Computed values

Compound  System  Method  Remark  Result
a bilayer of PtSSe (S-Pt-Se from the bottom) with its upper layer shifted 1/6 of the cell's long diagonal from AbC CaB stacking  sites lettered from the bottom, anions in capitals, AbC AbC is at 1/3  r²SCAN+rVV10  not checked against measurements  ΔE_stack vs. AbC AbC 72.36 meV per unit cell; perpendicular distance between facing atomic planes of neighbouring layers 3.435 Å; potential step (top vacuum minus bottom vacuum) 1321.2 mV
a bilayer of PtSSe (S-Pt-Se from the bottom) on PtSe2 in AbC CaB stacking  sites lettered from the bottom, anions in capitals, strained to a common lattice  optB86b-vdW  not checked against measurements; sensitive to the choice of valence shells  ΔE_stack vs. AbC AbC 154.74 meV per unit cell; perpendicular distance between facing atomic planes of neighbouring layers 3.614 Å